- oxidation of the Si-Si linkage in Si(SiH<sub>3</sub>)<sub>2</sub>(OH)-SiH<sub>3</sub> (a molecular model of silicon) in aqueous media with Br<sub>2</sub> as the oxidant, 3 additional explicit water molecules, 1 M etchant, single-step oxidation: LC-ωPBE-D3(BJ)/SMD//B3LYP-D4 (remark: this method missed its lab check; the change with temperature is unreliable) log10 of the Eyring rate per bond in s⁻¹ (80 °C, 1 mol/L of etchant) -2.1
- single Zn-for-Ir substitution in the uppermost atomic plane of Ir(100): r2SCAN+rVV10 on rescaled rev-vdW-DF2 geometries (remark: the same calculation in rev-vdW-DF2 missed its lab check on pure metals; the real surface reconstructs, unlike this one) substitution energy (Zn taken from solid Zn, Ir returned to solid Ir) -0.97 eV, segregation energy (from the like site 3.8 Å deep, negative if this site is favored) -0.85 eV
- aqueous-phase hydrolysis of the Si-Ge linkage by water in the SiH(SiH<sub>3</sub>)<sub>2</sub>-GeH<sub>3</sub> cluster representing SiGe, direct reaction in pure water with 3 more waters included explicitly, no intermediate adduct: r2SCAN-D4/SMD//B3LYP-D4 (remark: this method missed its lab check) Gibbs energy of the reactant complex relative to the separated reactants (25 °C) 23.5 kJ/mol, Gibbs energy of the first transition state relative to the separated reactants (Si-O forms and Si-Ge breaks, 25 °C) 128.8 kJ/mol, Gibbs energy of the first intermediate relative to the separated reactants (with the bond broken and a new group on the center, 25 °C) 130.3 kJ/mol, Gibbs energy of the second intermediate relative to the separated reactants (with the bond broken and a new group on the center, 25 °C) 104.4 kJ/mol, Gibbs energy of the third transition state relative to the separated reactants (2 H transfers, 25 °C) 94.8 kJ/mol, Gibbs energy of the product complex relative to the separated reactants (25 °C) -13.4 kJ/mol
- HfSiO4 (I41/amd), vacancy of Hf next to a vacancy of O, in its lowest form at each charge: HSE06 hybrid DFT (remark: the supercell may bias an open shell's anisotropy; not checked against measurements) slope of the formation energy with tensile biaxial strain in the (001) plane (charge -3, Fermi level at the valence band top) -101 meV/%, slope of the formation energy with tensile strain under uniaxial stress along [100] (charge -3, Fermi level at the valence band top, minimum over orientations) -61 meV/%, slope of the formation energy with tensile strain under uniaxial stress along [100] (charge -3, Fermi level at the valence band top, maximum over orientations) -36 meV/%
- gas-phase silylation Ir(MeCp)(chd) + SiH4 → Ir(SiH3)(chd) + MeCpH, MeCpH: 1-methylcyclopentadiene, chd: 1,3-cyclohexadiene: transition-state theory with Eckart tunneling on PBE0-D3(BJ)//ωB97X-D3(BJ) (remark: not checked against measurements; in ωB97M-V at 300 °C it's limited by the products' separation, so only an upper bound; part of the path wasn't followed, so the barrier may be higher) log10 of the rate constant in cm³ molecule⁻¹ s⁻¹ (100 °C, high-pressure limit) -34.6, log10 of the rate constant in cm³ molecule⁻¹ s⁻¹ (200 °C, high-pressure limit) -28.6, log10 of the rate constant in cm³ molecule⁻¹ s⁻¹ (300 °C, high-pressure limit) -24.7, log10 of the rate constant in cm³ molecule⁻¹ s⁻¹ (400 °C, high-pressure limit) -22.0
- the aqueous cleavage of the In-O bond of In(OH)2(H2O)-OZn(OH)(H2O)2 (a cluster model of an oxide of In, Ga, Zn or Sn, such as IGZO or ITO) by H3PO4, 3 further explicit waters, etchant at 1 mol/L, a path on which the metal first binds the new group: LC-ωPBE-D3(BJ)/SMD//B3LYP-D4 (remark: this method missed its lab check; includes the metal's uptake of water; the metal may hold too few waters; forms with a further bridge, which can be much lower, were left out) Gibbs energy of the reactant complex relative to the separated reactants (25 °C) -51.1 kJ/mol, Gibbs energy of the first transition state relative to the separated reactants (In-O forms, 25 °C) -24.4 kJ/mol, Gibbs energy of the first intermediate relative to the separated reactants (with the bond whole and a new group other than water on the metal, 25 °C) -68.6 kJ/mol, Gibbs energy of the second intermediate relative to the separated reactants (with the bond whole and a new group other than water on the metal, 25 °C) -54.9 kJ/mol, Gibbs energy of the third transition state relative to the separated reactants (In-O breaks, 25 °C) -47.1 kJ/mol, Gibbs energy of the product complex relative to the separated reactants (25 °C) -57.2 kJ/mol
- GaN(0001), with three F for every four top Ga atoms, etch step *GaF2 + *N + HF(g) + HF(g) → *GaF2-F + *N-H + HF(g) (HF splitting its H-F bond over GaF2 and N, with a second HF as the proton's relay), 1.05 nm² supercell: ωB97M-V//r2SCAN+rVV10 (remark: not checked against measurements; other bonds change too; the polar slab has an unscreened field; the product isn't quite the equation's) reaction energy (from the separated reactants to the separated products) -0.56 eV, reaction energy (from the separated reactants to the adsorbed products, before desorption) -0.90 eV, desorption energy of the gaseous product 0.34 eV
- t-ZrO<sub>2</sub>:Yb (P42/nmc) with 12.5% Yb on the cation sublattice and 3.12% charge-compensating V_O on the O sublattice, fully relaxed, single Zr<sub>28</sub>Yb<sub>4</sub>O<sub>62</sub> SQS: r2SCAN meta-GGA (remark: not checked against measurements) mean optical permittivity 4.93
- α-cristobalite SiO2(101) with 4.9 single silanols per nm², Sn atom (in C6H18N3Sn; bonded to 3 N, and to O of the surface) of the adsorbed product of the step O-H* + Sn(NMe2)4 → O-Sn(NMe2)3* + HNMe2, coverage 0.61 per nm²: r2SCAN ΔSCF on r2SCAN+rVV10 geometries (remark: not checked against measurements; the product may have lower forms) core-level Sn 3d5/2 binding-energy shift (relative to Sn bonded to 4 N in gaseous Sn(NMe2)4) 1.34 eV, initial-state part of the Sn 3d5/2 shift (relative to Sn bonded to 4 N in gaseous Sn(NMe2)4) 1.78 eV, final-state (screening) part of the Sn 3d5/2 shift (relative to Sn bonded to 4 N in gaseous Sn(NMe2)4) -0.44 eV
- HfO<sub>2</sub>, polar orthorhombic phase (Pca21), (111) thin film under -3% epitaxial strain, equal biaxial, single-domain, Cartesian 1 along the longest lattice vector, 3 along +P with fluorite as the zero of polarization: r2SCAN meta-GGA (remark: not checked against measurements) elastic constant C11 468 GPa, elastic constant C22 443 GPa, elastic constant C33 419 GPa, elastic constant C23 150 GPa, elastic constant C13 150 GPa, elastic constant C12 196 GPa
- the gas-phase oxidative addition Ir(C2H4)Cp + CH3OH → IrH(C2H4)(CH3O)Cp: ωB97X-D3(BJ) O-H distance (broken bond, in the product) 2.38 Å, O-H Mayer bond order (broken bond, in the product) 0.00, Ir-O distance (new bond in the product) 2.02 Å, Ir-O Mayer bond order (new bond in the product) 0.69, Ir-H distance (new bond in the product) 1.57 Å, Ir-H Mayer bond order (new bond in the product) 0.85
- a-SiO<sub>2</sub> between platinum (111) contacts, O atom (bonded to 1 Si at 1.59 Å and 1 Pt at 2.00 Å with an angle of 132°; 1.8 Å into the amorphous SiO2 from the electrode's outer plane) in a stack: r2SCAN meta-GGA (remark: one small model of the interface; the stack has a lower, rebuilt form) Bader charge of O (ground state) -1.35 e, gain of electrons on the atom with a core hole (in the bands within about 1 eV of the Fermi level) -0.05
- 4H-carborundum, yttrium atom occupying a carbon lattice site (Y<sub>C</sub>), 4H, C(k) site, q = +3, off-center Y (vacancy-interstitial-like), no phonon-carrier scattering, n<sub>def</sub> = 1×10²⁰ cm⁻³, orientational average: HSE06 (partly with r2SCAN force constants) + T-matrix and Boltzmann transport (remark: the same calculation in r2SCAN missed its lab check on dopants that give free carriers; the defect's scattering is probably a little low; from a small supercell, whose images affect the defect strongly) reduction of the lattice thermal conductivity at 300 K 72 %, added thermal resistivity at 300 K 5.5 m K/kW
- W(110) (clean surface), reaction MoOCl4 → MoOCl3* + Cl* at a full inhibitor layer of acetic acid (bound by AcOH → C2H3O2* + ½ H2; 7.4 per nm²), less one molecule per cell,, 1.48 nm² periodic slab, gas held at 10 Pa: transition-state theory on optB88-vdW//r2SCAN+rVV10 (remark: not checked against measurements; a product has no bond to the surface, and might desorb; each molecule is taken to wait as the bound ion; the adsorbed precursor is ionized, so this holds only at about one per cell; the inhibitors move aside, over an unknown barrier; the product can fall back, so it assumes a further step that takes 1 s; the top may be a constrained point on the way into the layer; with estimated vibrations) log10 of the net rate per site in s⁻¹, ignoring competing reactions (250 °C) -7.6, log10 of the net rate per site in s⁻¹, ignoring competing reactions (400 °C) -6.2, log10 of the net rate per site in s⁻¹, ignoring competing reactions (550 °C) -5.5
- Cu_Mo at the (112)[1-10] STGB in C11b MoSi<sub>2</sub>, segregant areal density 1.22 nm^-2: LAK + Landauer transport (remark: the same calculation in r2SCAN missed its lab check on pure metals' clean boundaries; the functionals differ widely on the added resistance; may not be converged; sensitive to the cell, as the crystal has few channels) specific resistance added to the clean boundary's -1.6 fΩ m², specific resistance 14.8 fΩ m², mean electron reflection probability 63.3 %, Landauer conductance per area 0.04271 ×10¹⁵ S/m²
- wurtzite aluminium nitride (P6<sub>3</sub>mc), hydrogen interstitial adjacent to a magnesium atom occupying an aluminum lattice site (H<sub>i</sub>–Mg<sub>Al</sub>), lowest-energy configuration for each charge state: HSEsol (remark: the pair may not be bound; not checked against measurements) transition level above valence band (0/-2) 4.02 eV, pressure coefficient of the transition level's height above the valence band (0/-2) 8 meV/GPa, pressure coefficient of the transition level's depth below the conduction band (0/-2) 35 meV/GPa
- gaseous CH2F2, name: difluoromethane: binary-encounter-Bethe (BEB) theory on Hartree-Fock orbitals with an ωB97M-V threshold (remark: not checked against measurements; its ionization threshold is unsure) electron energy at the peak of the ionization cross section 112 eV
- H interstitial in amorphous Ga-Zn-O (Ga:Zn = 2:1), mean of the values at the individual sites: HSE06 (relaxed in HSE06) (remark: a learned potential made the glass; not checked against measurements; the RPA puts such levels lower in energy) transition level below conduction band (+1/-1) -0.15 eV, transition level below conduction band (+1/-1, after any downhill hop at each charge) -0.17 eV, transition level below conduction band (+1/-1, counting only the hydride at -1) -0.26 eV
- indium monoarsenide (F-43m), substitutional Cd on the In sublattice at an anti-phase boundary on (110), laterally displaced from the ideal structure, net charge -1 e (e > 0): PBEsol on r2SCAN geometries (remark: not checked against measurements) segregation energy (on the site nearest the fault plane, negative if bound) 0.103 eV, segregation energy (on the lowest site near the fault, negative if bound) -0.059 eV
- cubic aluminium arsenide, germanium atom occupying an aluminum lattice site (Ge<sub>Al</sub>), lowest-energy configuration for each charge state: DD-r2SCAN (remark: not checked against measurements) transition level above valence band (+1/0) 1.94 eV, pressure coefficient of the transition level's height above the valence band (+1/0) 34 meV/GPa, pressure coefficient of the transition level's depth below the conduction band (+1/0) -52 meV/GPa
- formation of the GaCl(OCH<sub>2</sub>CF<sub>3</sub>)⁺/Cl⁻ ion pair (cation rearranged) in electron collisions with free GaCl<sub>2</sub>(OCH<sub>2</sub>CF<sub>3</sub>) molecules: PBE0-D3(BJ)//ωB97X-D3(BJ) (remark: not checked against measurements) thermochemical threshold energy at 0 K 8.24 eV
- gas-phase reaction ZnEt2(thf) → ZnEt2 + THF, thf: tetrahydrofuran: CCSD(T)//PBE0-D3(BJ) (remark: not checked against measurements) bond dissociation enthalpy at 298 K 37.3 kJ/mol
- bare Rh(111) slab, Cl atom (in Cl2Si; bonded to Si, and to Rh of the surface) of reacted SiH2Cl2 (split into Cl2Si (on Rh) and 2 × H (on Rh)), θ = 1.01 nm⁻²: RPBE ΔSCF on r2SCAN+rVV10 geometries (remark: its lab check passed, but had no case like this; other products may be lower) core-level Cl 2p3/2 binding energy (from the Fermi level, calibrated to one measured line) 198.84 eV
- YF + O⁺ + 2e⁻ channel in the electron ionization of gas-phase YOF: ωB97M-V//ωB97X-D3(BJ) (remark: not checked against measurements) thermochemical threshold energy at 0 K 19.84 eV
- Ru(0001) (clean surface), inhibitor layer of methanethiol (bound by MeSH → CH3S* + ½ H2), surface cell area 1.57 nm²: r2SCAN+rVV10 (remark: this method missed its lab check on layers' densities and losses) saturation coverage (until sites run out or further molecules gain over 1.8 eV less than the first) 6.3 molecules per nm²
- otherwise clean Si(001)-(2×1) with a Ge top layer, reaction GeH3* → GeH2* + H* (decomposition of an adsorbed fragment; the group's H moves to a surface Ge atom that is three or more bonds from its site, and its Ge atom bonds to a surface Ge atom that is two bonds from its site) at the two atoms of one dimer (Ge-GeH3 and Ge-H), 2.36 nm² supercell: r2SCAN+rVV10 H-Ge distance at the transition state (a bond that the reaction forms) 1.65 Å, Ge-Ge distance at the transition state (a bond that the reaction forms) 3.27 Å, Ge-H distance at the transition state (a bond that the reaction breaks) 2.28 Å, lower bound on the transition state's imaginary frequency 255 cm-1
- B1 MgO with 3 substitutional Be on the Mg sublattice per 16-formula-unit supercell, P1, one SQS, σ<sub>ij</sub> = 0, pseudocubic frame with a ≤ b ≤ c: DFT-LDA (remark: the same calculation in PBEsol on the r2SCAN+rVV10 structure missed its lab check) optical permittivity along a 3.16, optical permittivity along b 3.18, optical permittivity along c 3.13
- isolated system of one neutral lithium atom and one neutral aluminum atom, most stable electronic state found, E = 0 for the dissociated atoms: scalar-relativistic LDA (remark: not checked against measurements) interaction energy (2 Å apart) -0.155 eV, interaction energy (2.2 Å apart) -0.714 eV
- aqueous-phase silicon–nitrogen bond hydrolysis assisted by HF in silicon nitride modeled as the Si(NHSiH<sub>3</sub>)<sub>2</sub>F-NHSiH<sub>3</sub> cluster, with 3 extra explicit water molecules and 1 M etchant, via an associative route: LC-ωPBE-D3(BJ)/SMD//B3LYP-D4 (remark: this method missed its lab check) Gibbs energy of the reactant complex relative to the separated reactants (25 °C) 30.1 kJ/mol, Gibbs energy of the first transition state relative to the separated reactants (Si-O forms, 25 °C) 58.2 kJ/mol, Gibbs energy of the first intermediate relative to the separated reactants (adduct, 25 °C) 46.3 kJ/mol, Gibbs energy of the second transition state relative to the separated reactants (2 H transfers, 25 °C) 56.3 kJ/mol, Gibbs energy of the second intermediate relative to the separated reactants (adduct, 25 °C) 21.3 kJ/mol, Gibbs energy of the third intermediate relative to the separated reactants (adduct, 25 °C) 24.2 kJ/mol
- AbbA CbA-stacked antiparallel heterobilayer of ZrS<sub>2</sub> on GaSe, stacking listed bottom to top, anions in uppercase, layers strained to a common in-plane lattice constant: r2SCAN+rVV10 (remark: not checked against measurements) energy relative to AbbA BaC stacking -11.16 meV per unit cell, interlayer spacing between the facing atomic planes 3.126 Å, electrostatic potential step (vacuum above minus below) -58.7 mV, interlayer shear mode of rigid layers 16.9 cm-1, interlayer breathing mode of rigid layers 31.8 cm-1, electron transfer from the lower layer to the upper 1.72 ×10¹² cm⁻²
- ZnF2(110), reaction Zn* + F* + Sn(acac)2(g) → Zn(acac)* + SnF(acac)(g) at a top Zn atom (originally bonded to 5 F), 1.65 nm² cell: ωB97M-V//r2SCAN+rVV10 (remark: not checked against measurements) reaction energy of the ligand's uptake -0.63 eV
- elementary step *Al(N(CH<sub>3</sub>)<sub>2</sub>)2Br → *Al(N(CH<sub>3</sub>)<sub>2</sub>)Br + *N(CH<sub>3</sub>)<sub>2</sub> over the Al–Sc-terminated Al<sub>3</sub>Sc (111) facet: rev-vdW-DF2 (remark: this method puts whole depositions too far uphill) reaction energy (each species adsorbed separately) 0.14 eV